First-principles data

MoN5Ti3Zr [R3m], biaxially strained by -1.6% in the (0001) plane by RPBE -> density of states within about 0.2 eV of the Fermi level 0.362 states/eV per atom
Al4AsPSb2 [R3m] by SevenNet-l3i5 (machine-learned potential) -> shear modulus (Hill average) 25.58 GPa, Young's modulus (Hill average) 66.71 GPa, elastic constant C11 90.81 GPa, elastic constant C12 36.18 GPa, elastic constant C13 38.10 GPa, elastic constant C33 105.3 GPa